Calculated properties

When In3AuO6 (P-1) is calculated with SOGGA11, the harmonic average of the effective mass of holes over crystal directions is 1.261 m0. We ran PET-OMAD-S (machine-learned potential) on SbInTe2 (R-3m) and found that its shear modulus (VRH average) is 17.53 GPa, its Young's modulus (Voigt–Reuss–Hill average) is 44.88 GPa, its c11 is 60.37 GPa, its c12 is 17.90 GPa, its c13 is 27.96 GPa and its c33 is 39.77 GPa. When CuAgZr₄ (Cmmm) is calculated with optPBE-vdW, the density of electronic states g(E) within roughly 0.2 eV on either side of the Fermi level is 0.698 states/eV per atom. We ran DFT (PBEsol) on Ni₃Nb₂ (Immm) (remark: without LO-TO splitting) and found that its highest phonon wavenumber at q = 0 (without LO–TO splitting) is 247 1/cm. When Hg₅Mg₂S₇ (R3m) (under +1.5% shear between [0001] and [11̄00]) is calculated with HSE06 hybrid DFT, the mean NN distance is 2.515 Å, the minimum first-shell distance around Mg is 2.454 Å and the d_max from Mg to its first coordination shell is 2.491 Å. When Zn₃CaO₄ (P4̄m2) is calculated with DFT (PBEsol), the frequency of the lowest Γ-point optical mode (negative values denote imaginary frequencies) is 80.32 1/cm. When InTi₂ (P6₃/mmc) is calculated with DFT (PBEsol), the ΔH_f is -0.16 eV atom⁻¹. When ordered InTe₀.₅S₀.₅ (Pmn2₁) (ε_[001] = -1%, uniaxial) is calculated with DFT (PBEsol) (remark: doubtful: it relaxed to a cell whose proportions differ from the given one's by over 8%; without LO-TO splitting), the highest phonon wavenumber at q = 0 (without LO–TO splitting) is 289 1/cm. We ran r2SCAN meta-GGA on SnAg₂BaS₄ (I222) (uniaxial strain ∥ [010]: -3.6%, transverse dimensions constant) and found that its strain energy per atom is 5.467 meV/atom and its uniaxial tensile stress (negative in compression) is -2.051 GPa. We ran PET-OMAD-S (machine-learned potential) on BaMgCd (P-6m2) and found that its shear modulus (VRH average) is 9.21 GPa, its Young's modulus (Voigt–Reuss–Hill average) is 24.03 GPa, its c11 is 47.85 GPa, its c12 is 20.30 GPa, its c13 is 17.33 GPa and its c33 is 16.32 GPa. When Ag2CdSnSe4 (I-42m) is calculated with r2SCAN meta-GGA, the atomic volume is 28.0 Å^3/atom. When FeCo₂Si (Fm3̄m) (ε_[001] = -3.6%, uniaxial) is calculated with LAK, the net magnetization is 1.50 Bohr magnetons per atom. In the lab, unstrained FeCo2Si (L2_1 Heusler, Fm-3m) shows a saturation moment per atom of 1.5 μB.